Calculated properties

Cs4Zn3F10 [Cmce, #64] | DFT-r2SCAN | stiffness matrix element C11: 63.6 GPa | stiffness matrix element C12: 27.8 GPa | stiffness matrix element C13: 24.1 GPa | stiffness matrix element C22: 61.4 GPa | stiffness matrix element C23: 28.7 GPa | stiffness matrix element C33: 60.6 GPa
europium monosilicide [Cmcm, #63] | DFT-r2SCAN | stiffness matrix element C11: 90.5 GPa | stiffness matrix element C12: 32.5 GPa | stiffness matrix element C13: 29.4 GPa | stiffness matrix element C22: 104 GPa | stiffness matrix element C23: 23.9 GPa | stiffness matrix element C33: 126 GPa
LaScPt2 [R-3m, #166] | DFT-r2SCAN | stiffness matrix element C11: 155 GPa | stiffness matrix element C12: 81.9 GPa | stiffness matrix element C13: 76.9 GPa | stiffness matrix element C33: 97.0 GPa | stiffness matrix element C44: 36.4 GPa | stiffness matrix element C14: -2.3 GPa
CuInZrS3 [P2_1/m, #11] | DFT-r2SCAN | stiffness matrix element C44: 26.5 GPa | stiffness matrix element C55: 24.7 GPa | stiffness matrix element C66: 22.7 GPa | stiffness matrix element C15: 3.4 GPa | stiffness matrix element C25: 4.0 GPa | stiffness matrix element C35: 15.0 GPa